Computed values

Task: estimate the r2SCAN result for tetragonal NbS (I41md).
Answer: Fermi-level DOS projected onto Nb 4d orbitals (per eV per Nb atom) 0.86 and Fermi-level DOS projected onto S 3p orbitals (per eV per S atom) 0.11

Task: estimate the r2SCAN result for orthorhombic Cr3AlB4 (Pmmm).
Answer: average partial charge on chromium by Bader partitioning 0.64 e, average partial charge on aluminum by Bader partitioning 1.63 e and average partial charge on boron by Bader partitioning -0.88 e

Task: estimate the r2SCAN result for monoclinic Yb2RhOsO6 (C2/m).
Answer: number of 5d electrons per ytterbium atom in filled states 1.0, occupied Yb 5d band centre relative to EF -5.72 eV, number of 4f electrons per ytterbium atom in filled states 13.4, occupied Yb 4f band centre relative to EF -1.17 eV, number of 4d electrons per rhodium atom in filled states 7.4 and occupied Rh 4d band centre relative to EF -3.28 eV

Q: What does r2SCAN+rVV10 give for monoclinic NaCa2ScBr8 (P2/m)?
A: The conduction-band effective mass at 16° from [10−1] is 7.6 m0, the conduction-band effective mass at 19° from [101] is 9.2 m0 and the electron effective mass along b is 40 m0.